Computed values

Crystal	Space group	System	Functional	Remark	Result
BiAs3O6	R-3m	-	HSE06	-	net magnetic moment μ 0.00 μB per atom
Cu8Sn	I4/mmm	slab: large	r2SCAN	−1.46 eV on another face	sulfur adsorption energy calculated with the r²SCAN functional -2.02 eV
tetragonal Cu1 I2 Li1	I-42d	Te substitutional on I	r²SCAN, against HSE06's band edges	-	EA − EV of the dopant 1.38 eV; trap depth of the deepest defect level, relative to the nearest band edge 1.38 eV
monoclinic Ag4 Ge2 Hg1 S7	Cc	-	HSE06	-	computed Eg 1.63 eV
monoclinic Cr1 Ga3 O6	P21/m	-	r²SCAN+U	-	atomic volume 10.5 Å^3/atom
trigonal Rh1 Sc2 Te6	P-31m	-	rev-vdW-DF2	-	net magnetic moment μ 0.00 μB per atom
Ba3Y2O6	I4/mmm	(001) surface	the study of adsorption in HSE06 (starting from r²SCAN's structures)	-	HSE06 adsorption energy of CO -1.09 eV
TlLa8Ga3N12	P-1	-	r²SCAN+rVV10	-	density 7.37 g/cm3; E_hull (compound itself excluded from the hull) 91 meV atom⁻¹; cohesion energy 5.47 eV/atom